Calculated properties

formula	symmetry	case	functional	remark	result
orthorhombic Sr-Au-Al compound Sr2Au5Al5	Pmmm	silver at the gold position (AgAu) (next to 6 Al), on 1 of 10 sublattice sites	WC	doubtful: it includes the strain energy of another functional's geometry	substitution energy 0.68 eV
HgAs2	P-3m1	(10-11) surface, 11.1 Å film	PBEsol	-	average nearest-neighbor distance 2.634 Å; height difference between the highest and lowest nuclei in the film 10.70 Å; shortest interatomic distance d_min 2.482 Å